## Y$_{2}$Cu$_{2}$GeSn (P3m1, no. 156), neutral Sn vacancy defect, 24-atom supercell
r²SCAN results
N(E) within ~0.4 eV of E$_{F}$: 0.349 states/eV per atom

## Ba2SnBi2 (Cmc21)
PET-MAD-S 1.6 (machine-learned potential) results
bulk elastic modulus: 26 GPa

## Sc2MnS4 (I41/amd), In substituting for Sc, 1 in 8
HSE06 results
remark: not the ground state; doubtful: it includes the strain energy of another functional's geometry
ΔE$_{sub}$: 3.9 eV

## RbTlO (C2/m), neutral O vacancy, 36-atom cell
RS-DDH results
computed energy gap between occupied and unoccupied states: 1.546 eV